We ran r2SCAN+SOC on Mg4IrPtAl2 in P-6m2 (remark: doubtful: it includes the strain energy of another functional's geometry) and found that its formation enthalpy is -0.65 eV atom⁻¹.

When the (100) surface of CaCoNiSi2 in I-4m2 (7.7 Å film) is calculated with r2SCAN (remark: doubtful: the cells may differ in a second way, such as a distortion that only some of them made, so their differences needn't come from the stated change), the surface energy σ is 1.65 J/m^2.

When HgZnSe2 in Pna21 is calculated with MACE-MPA-0 (machine-learned potential), the Voigt–Reuss–Hill shear modulus is 17.63 GPa, the E_VRH is 47.08 GPa, the Hill-averaged Poisson ratio is 0.335, the polycrystalline longitudinal sound velocity is 3.306 km/s, the polycrystalline transverse sound velocity is 1.646 km/s and the θD from elastic constants is 183.2 K.

We ran LDA on the Ta_{W} defect in D019 WIr₃ (25% Ta substitution) and found that its electronic DOS in a window of about ±0.4 eV centered on the Fermi energy is 0.523 states/eV per atom.

We ran PBEsol on the Mg_{Ag} defect (next to 12 Ag) in rhombohedral Ag₃Cu₂ in R3̄m (substituted fraction x = 1/21) and found that its electronic DOS in a window of about ±0.4 eV centered on the Fermi energy is 0.295 states/eV per atom.

When the Ge_{As} defect in monoclinic Y₄SbAsSe₂ in P2/m (substituted fraction x = 1/4) is calculated with PET-MAD-S 1.6 (machine-learned potential), the ΔE_sub is 1.14 eV.

We ran sX-LDA on cubic AgCo₄MnTe₈ in F4̄3m and found that its magnetic moment per atom is 0.36 μB per atom.

We ran r2SCAN on the neutral V_{C} defect in rhombohedral Sc₈C₃N in R3̄m (24-site supercell) and found that its electronic DOS in a window of about ±0.4 eV centered on the Fermi energy is 0.714 states/eV per atom.

We ran PBEsol on orthorhombic CaNiIn₂ in Cmcm and found that its formation enthalpy is -0.41 eV atom⁻¹.

We ran PBEsol on the neutral Se_{Ge} defect (site 6 of 6) in trigonal Ge₆SSe₄Te in P3m1 (supercell size: 48 atoms, reference: pure elements) (remark: doubtful) and found that its energy of formation is 1.64 eV.

When rhombohedral GeSi₇C₇Sn in R3m is calculated with r2SCAN+SOC (remark: doubtful: it includes the strain energy of another functional's geometry), the formation enthalpy is 0.06 eV atom⁻¹.

When the As_{Ge} defect (site 4 of 8) in trigonal Sn₃Ge₈Si in P3m1 (substituted fraction x = 1/24) is calculated with PBEsol (remark: doubtful), the ΔE_sub is 0.04 eV.

We ran r2SCAN+rVV10 on Mo substituting for Fe in ScMnFe4 in F-43m (6.25% Mo) (remark: doubtful) and found that its electronic DOS in a window of about ±0.4 eV centered on the Fermi energy is 0.915 states/eV per atom, its spin polarisation near the Fermi level is -44.37 %, its net spin magnetisation per cell is 45.39 Bohr magnetons and its largest on-site spin moment is 3.768 Bohr magnetons.

When triclinic CrTeBr in P1̄ is calculated with PBEsol+DMFT, the maximum PM-phase persistent d-shell moment is 3.586 Bohr magnetons and the highest instantaneous on-site magnetic moment of the d electrons is 3.766 Bohr magnetons.

We ran HSE06 on the (010) surface of V3WRu2 in Cmmm (6.4 Å film) and found that its calculated E_gap is 0.00 eV.

When As substituting for Si in GeSiC in I-4m2 (1 in 10) is calculated with LDA, the electronic DOS in a window of about ±0.4 eV centered on the Fermi energy is 0.155 states/eV per atom.

We ran SCAN+rVV10 on the neutral V_{Te} defect in monoclinic Ge₂TeS₂ in Cc (supercell size: 30 atoms, reference: pure elements) (remark: doubtful: it includes the strain energy of another functional's geometry) and found that its energy of formation is 0.98 eV.

We ran PBEsol+DMFT on hexagonal Zr₂Fe₃Ge in P6₃/mmc and found that its maximum PM-phase persistent d-shell moment is 1.159 Bohr magnetons and its highest instantaneous on-site magnetic moment of the d electrons is 2.079 Bohr magnetons.

When Rb3BAs2 in C2/c is calculated with HSE06, the formation enthalpy is -0.39 eV atom⁻¹.

When Mn8FeNi3As4 in P-43m is calculated with PBEsol+DMFT, the maximum PM-phase persistent d-shell moment is 3.007 Bohr magnetons and the highest instantaneous on-site magnetic moment of the d electrons is 3.264 Bohr magnetons.

When Y substituting for Yb in YbAs in Fm-3m (1 in 16) is calculated with PBEsol, the electronic DOS in a window of about ±0.4 eV centered on the Fermi energy is 4.950 states/eV per atom.

We ran PBEsol+SOC on the neutral V_{Ga} defect in tetragonal InGa₂Al₅N₈ in P4̄m2 (32-site supercell) and found that its net spin magnetisation per cell is 3 Bohr magnetons, its largest on-site spin moment is 0.456 Bohr magnetons and its maximum magnitude of the site-projected orbital moment is 0.001 Bohr magnetons.

When the neutral Hᵢ defect in trigonal SrCa₃Zn₈ in P3m1 (supercell size: 36 atoms, reference: pure elements) is calculated with r2SCAN, the energy of formation is -0.11 eV.

When the P_{S} defect (site 1 of 2) in orthorhombic Sc₄SeS₃ in Cmmm (substituted fraction x = 1/12) is calculated with r2SCAN, the electronic DOS in a window of about ±0.4 eV centered on the Fermi energy is 0.474 states/eV per atom.

When orthorhombic Ta₈Pt in Fmmm is calculated with HSE03, the calculated E_gap is 0.00 eV.

When monoclinic RhPO₅ in C2/c is calculated with HSE06, the electronic DOS in a window of about ±0.4 eV centered on the Fermi energy is 0.162 states/eV per atom, the spin polarisation near the Fermi level is -98.02 % and the largest on-site spin moment is 0.801 Bohr magnetons.

We ran SOGGA on the neutral V_{Ge} defect in orthorhombic Hf₃Co₄Ge₂Si₂ in Immm (33-site supercell) and found that its electronic DOS in a window of about ±0.4 eV centered on the Fermi energy is 0.699 states/eV per atom.

When a neutral H interstitial in La2Ir in P-3m1 (27-atom cell) is calculated with HSE12, the electronic DOS in a window of about ±0.4 eV centered on the Fermi energy is 0.560 states/eV per atom.

When monoclinic Cs₂Cd₂OSe₂ in C2/m is calculated with SevenNet-0+D3(BJ) (machine-learned potential), the average volume per atom is 29.6 Å³/atom.

We ran PBEsol on a neutral N vacancy (site 1 of 2) in Zr5C2N3 in I4/mmm (50-atom cell) and found that its electronic DOS in a window of about ±0.4 eV centered on the Fermi energy is 0.265 states/eV per atom.

We ran PBEsol on the neutral V_{Al} defect (site 3 of 3) in tetragonal Co₂Ni₃Al₅ in P4/mmm (40-site supercell) and found that its mean radial shift ⟨Δr⟩ of the defect's first neighbours (negative if inward) is -0.054 Å and its largest host-atom relaxation distance is 0.094 Å.

When the Zr_{Hf} defect (next to 6 N) in tetragonal Hf₂Nb₂CN₃ in P4/mmm (substituted fraction x = 1/8) is calculated with HSE06, the electronic DOS in a window of about ±0.4 eV centered on the Fermi energy is 0.348 states/eV per atom.